Computed values

According to DFT (PBEsol), Cd$_4$SeTe$_5$Zn$_2$ (Cm, monoclinic) has a ΔE$_f$ of -0.40 eV/atom.